Task: estimate the r²SCAN result for the (001) face of selenium monosulfide (SeS) in No. 123 (13.7 Å film) (remark: doubtful: it includes the strain energy of another functional's geometry).
Answer: surface energy 0.08 J/m2

Task: estimate the GGA-PBE result for the (001) face of GeSnO4 in No. 14 (7.7 Å film).
Answer: surface energy 1.23 J/m2

Q: What does PET-OMat-S (machine-learned potential) give for the (001) face of zeta-diiron nitride (9.5 Å film)?
A: The surface energy is 1.71 J/m2.

Task: estimate the GGA-PBEsol result for the (100) surface of MgGeO3 in C2/m (6.2 Å film).
Answer: surface energy 0.34 J/m2